an O vacancy near the interface of amorphous Al2O3 on amorphous InGaZnO4, 3.1 Å into the amorphous Al2O3 from interface 2, at a site bonded to 3 Al / DFT-r2SCAN (remark: one site in one model; not converged with the cell's size; a lower structure may be missing; the same calculation in HSE06 missed its lab check) / effective correlation energy U (charge +1) -0.54 eV
(110)-oriented ZnF₂ surface, reaction Zn(py)2* + 2 F* → Zn vacancy + ZnF2(py)2(g) (py = pyridine) at a top Zn atom (originally bonded to 5 F), 1.65 nm² slab cell / ωB97M-V//r2SCAN+rVV10 (remark: not checked against measurements; a state may be metastable) / desorption energy of the etch product 4.13 eV
Nb(110) whose terrace holds 3.3 Cl atoms per nm², etch step *NbO + *Cl → NbOCl(g) (the Nb is an adatom, and takes Cl from the terrace), 1.23 nm² slab cell / RPBE//r2SCAN+rVV10 (remark: not checked against measurements; its electronic state is in doubt; the open-shell product is less sure) / reaction energy (to the separated products) 3.94 eV
elementary step NH₃* + * → NH₂* + H* on Al₃Ta(110) with Al termination / optB88-vdW//rev-vdW-DF2 (remark: not checked against measurements) / reaction energy (each species adsorbed separately) -0.35 eV
amorphous SiO2 with 4.1 OH per nm², butylsilane adsorbed, 1.45 nm² cell / r2SCAN+rVV10 (remark: one patch of a glass that a learned potential made; the slab has a lower form) / shortest distance from the molecule's H to the surface's H 1.78 Å / net Bader charge of the adsorbed molecule 0.04 e
Cu in Fm-3m, free-standing 1.77 nm thick (110) film, 14 atomic layers / PBEsol on rescaled r2SCAN geometries (remark: not checked against measurements) / excess energy over the bulk crystal (0 K) 0.151 eV/atom / excess energy per nominal surface area (0 K) 1.88 J/m²
pristine TiN (100) facet, surface Ti atom (bonded to 5 N, and to O of the adsorbate; 0.1 Å below the adsorbate-free surface's top heavy atom) beside intact adsorbed SiMe3(OMe), adsorbed at an areal density of 0.86/nm² / r2SCAN ΔSCF on r2SCAN+rVV10 geometries (remark: its lab check passed, but had no case like this) / core-level Ti 2p3/2 binding-energy shift (relative to the substrate's own line) 0.18 eV / initial-state part of the Ti 2p3/2 shift (relative to the substrate's own line) 0.30 eV / final-state (screening) part of the Ti 2p3/2 shift (relative to the substrate's own line) -0.12 eV
(0001) twin in TaN (WC prototype) / DFT-PBEsol (remark: not checked against measurements) / grain boundary energy 0.285 J/m²
adsorbate-free W (110) facet, surface W atom (bonded to 10 W, and to 2 C of the adsorbate; level with the adsorbate-free surface's top heavy atom) beside intact adsorbed hexafluoroacetylacetone (enol), adsorbed at an areal density of 0.88/nm² / RPBE ΔSCF on r2SCAN+rVV10 geometries (remark: its lab check passed, but had no case like this) / core-level W 4f7/2 binding energy (from the Fermi level, calibrated to one measured line) 31.01 eV / core-level W 4f7/2 binding-energy shift (relative to the substrate's own line) -0.38 eV
the gas-phase dissociation MoHF⁺ → MoF⁺ + H / ωB97M-V//ωB97X-D3(BJ) (remark: not checked against measurements) / dissociation energy at 0 K 2.01 eV
the reaction Ti(CH3C(CH2)CH3)CpCl2* → TiCpCl2* + CH3C(CH2)CH3* on Al-terminated Al3Ti(110) / rev-vdW-DF2 (remark: this method puts whole depositions too far uphill) / reaction energy (each species adsorbed separately) -0.90 eV
the aqueous oxidation of the Ge-Ge bond of Ge(GeH3)2(OH)-GeH3 (a cluster model of germanium) by HO2⁻, 3 further explicit waters, etchant at 1 mol/L, one-step oxidation / r2SCAN-D4/SMD//B3LYP-D4 (remark: this method missed its lab check; ωB97M-V's barriers for Ge and SiGe are far above those from measured etch rates) / Gibbs energy barrier at 25 °C (largest rise from the reactants or any minimum reached first) 39.2 kJ/mol / log10 of the Eyring rate per bond in s⁻¹ (25 °C, 1 mol/L of etchant) 5.9
MgZn2-type KPb₂, relaxed using the r2SCAN functional / LAK + Boltzmann transport with a constant mean free path (remark: the same calculation in r2SCAN missed its lab check) / ordinary weak-field Hall coefficient at 295 K (negative if electron-like) (field along a) -2.12 ×10⁻¹⁰ m³/C / ordinary weak-field Hall coefficient at 295 K (negative if electron-like) (field along c) 0.657 ×10⁻¹⁰ m³/C / ordinary weak-field Hall coefficient at 295 K (negative if electron-like) (averaged over directions) -1.19 ×10⁻¹⁰ m³/C
β-Si3N4 in P63/m, C on Si's site next to C on Si's site, charge +1, Cs symmetry, local vibrational mode: the 3rd highest of 5, in a phonon gap / DFT-r2SCAN / share of the mode's kinetic energy (on the defect's C with the longer distance to its nearest N) 0.19 / share of the mode's kinetic energy (on an N 1.46 Å from the defect's C) 0.14 / share of the mode's kinetic energy (on an N 1.52 Å from the defect's C) 0.14 / share of the mode's kinetic energy (on an N 1.54 Å from the defect's C) 0.13 / share of the mode's kinetic energy (on an N 1.55 Å from the defect's C) 0.09
Si0.5Ge0.5(100)-(2×1), with one H on each dimer atom, C atom (in C2H2F3O2; bonded to H, 2 O and C) of reacted CF3COOH (turned into C2H2F3O2 (with H from the slab, on Si)), coverage 0.82 per nm² / HSE06 ΔSCF on r2SCAN+rVV10 geometries (remark: one random arrangement of the alloy; other products may be lower) / core-level C 1s binding energy (from the vacuum level of the adsorbate-free surface, calibrated to one measured line) 293.32 eV
N segregated at the Σ9 (221)[11̄0] symmetric tilt grain boundary in bcc Mo, 1 solute atom per 0.89 nm² / DFT-PBEsol (remark: the same calculation in r2SCAN missed its lab check) / segregation energy from an interstitial site in bulk Mo (negative if bound) (most stable site) -2.35 eV